First-principles data

formula & space group & theory & frequency of the strongest IR mode [1/cm] & IR intensity of the most intense mode [km/mol] & summed IR intensity ΣI_IR [km/mol] & highest polar longitudinal optical phonon frequency [1/cm] & measured \\
\hline
Au2Ga2SeS3 & C2 & r²SCAN & 293 & 329 & 1815 & 384 & - \\
Ge2O7SrZr & C2, No. 5 & r²SCAN & 720 & 1714 & 9432 & 884 & - \\
WMoSeS3 & P3m1 & r2SCAN+rVV10 and r2SCAN & 295 & 48.5 & 82.9 & 468 & - \\
W3Te4Se2 & P-6m2 & r2SCAN+rVV10 and r2SCAN & 202 & 243 & 283 & 293 & - \\
wurtzite CdS & P63mc & r2SCAN+rVV10 and r2SCAN & 238 & 355 & 545 & 300 & zone-centre LO phonon = 305 cm⁻¹ (wurtzite, A1, approximate) \\
ZnAlVO4 & Imma & r2SCAN+U and HSE06 & 484 & 1017 & 5074 & 769 & - \\
Ba3Lu4O9 & R3 & r²SCAN & 254 & 3311 & 12279 & 685 & - \\
BiO8V2Y & I-4m2, No. 119 & r²SCAN & 761 & 6238 & 14143 & 947 & - \\
pyrite N2Pt & - & r²SCAN & 625 & 413 & 705 & 654 & - \\
SrSiP2 & I-42d & r²SCAN & 489 & 976 & 2069 & 525 & - \\
AgBaLaSe2Te & Cmcm, No. 63 & r2SCAN+rVV10 and r2SCAN & 120 & 453 & 1120 & 184 & - \\
O14Sr5W3 & Cc, No. 9 & r²SCAN & 541 & 3634 & 25131 & 954 & - \\
BeH2O2 & P212121, No. 19 & r²SCAN & 3531 & 709 & 3908 & 3621 & - \\
Li7O6Sb & R3, No. 146 & r²SCAN & 343 & 1074 & 7450 & 784 & - \\
Bi2Ca2Mg & Cmc21, No. 36 & r2SCAN+rVV10 and r2SCAN & 142 & 380 & 1372 & 263 & - \\
LaO3 & Cmcm, No. 63 & r2SCAN and PBEsol & 975 & 618 & 3107 & 1029 & - \\
ScP3O9 & Cc & r²SCAN & 1082 & 1726 & 12608 & 1336 & - \\
S3Sb2 & C2/m, No. 12 & r2SCAN+rVV10 and r2SCAN & 123 & 1295 & 2907 & 352 & - \\
GaLi3O5Si & Pna21, No. 33 & r²SCAN & 805 & 579 & 5489 & 1080 & - \\
AgCs2S4Ta & Fddd, No. 70 & r2SCAN+rVV10 and r2SCAN & 397 & 384 & 1089 & 421 & - \\
BaSr3Sb2O & I4mm & r2SCAN+rVV10 and r2SCAN & 281 & 1370 & 2928 & 320 & - \\
Fe2O5Ti & C2/c, No. 15 & r2SCAN+U and HSE06 & 413 & 1426 & 11964 & 793 & - \\
HfO4Ti & P21212, No. 18 & r²SCAN & 165 & 1323 & 10354 & 800 & - \\
K2NiF4-type CoLa2O4 & - & r2SCAN+U and HSE06 & 235 & 2035 & 5938 & 713 & - \\
BaPbSi2O6 & Cmcm & r²SCAN & 958 & 1966 & 7548 & 1160 & - \\
BaO6PdW & P312, No. 149 & r²SCAN & 473 & 5346 & 8329 & 687 & - \\
Ba2O6VZr & I4/mmm, No. 139 & r2SCAN+U and HSE06 & 190 & 6246 & 16592 & 744 & - \\
K4Nb2O23Si8 & P-1, No. 2 & r²SCAN & 984 & 5813 & 31788 & 1209 & - \\
SiO2 & Cc & r²SCAN & 1105 & 460 & 2491 & 1277 & - \\
Cl4CoCs2 & Pnma, No. 62 & r2SCAN+U+rVV10 and HSE06 & 320 & 131 & 638 & 338 & - \\
GeMnS4 & C2/m, No. 12 & r2SCAN+rVV10 and PBEsol+U & 266 & 1060 & 2949 & 390 & - \\
F6MnSr & R-3, No. 148 & r2SCAN+U and HSE06 & 595 & 1205 & 2334 & 710 & - \\